{"formula": "the reaction AlH(CH3)2* → Al(CH3)2* + H* on Al-terminated Al3Ti(110) precovered with 3.6 CH3CH(CH3)O per nm²", "case": "1.4 nm² cell", "xc": "harmonic transition-state theory on r2SCAN+rVV10//rev-vdW-DF2", "remark": "the same calculation in rev-vdW-DF2 missed its lab check on clean surfaces' barriers; the layer rearranges into a higher form than its reference, and a lower one may exist; the barrier may be too low, as DFT didn't follow the whole path", "log10 of the reaction probability per collision from the gas (300 °C, if the layer doesn't block it)": -4.2}
{"formula": "reaction MoCp(CO)2(NO)* → Mo(CO)2(NO)* + (Cp)* on Mo(110) precovered with 4.6 NH per nm²", "case": "1.75 nm² of surface per periodic cell", "xc": "harmonic transition-state theory on r2SCAN+rVV10//rev-vdW-DF2", "remark": "the same calculation in rev-vdW-DF2 missed its lab check on clean surfaces' barriers; the barrier may be far too high, as the path may not begin at the reactant's lowest pose; DFT didn't follow the whole path; may be too fast, as any rise to the separated fragments isn't counted", "log10 of the reaction probability per collision from the gas (300 °C, if the layer doesn't block it)": 0.0}
{"formula": "the reaction CH3CH(CH3)OH* → CH3CH(CH2)OH* + H* on Ru(0001) precovered with 9.8 CO per nm²", "case": "1.02 nm² cell", "xc": "harmonic transition-state theory on rev-vdW-DF2", "remark": "this method missed its lab check on clean surfaces' barriers; any barrier to entering the layer is left out; may be too fast, as any rise to the separated fragments isn't counted", "log10 of the reaction probability per collision from the gas (300 °C, if the layer doesn't block it)": -4.7}
{"formula": "AlH(CH3)2(ads) → Al(CH3)2(ads) + H(ads) over Cp-precovered (3.7 per nm²) Al/Ni-terminated NiAl(110)", "case": "1.64 nm² of surface per periodic cell", "xc": "harmonic transition-state theory on r2SCAN+rVV10//rev-vdW-DF2", "remark": "the same calculation in rev-vdW-DF2 missed its lab check on clean surfaces' barriers; the layer rearranges into a higher form than its reference, and a lower one may exist; any barrier to entering the layer is left out", "log10 of the reaction probability per collision from the gas (300 °C, if the layer doesn't block it)": 0.0}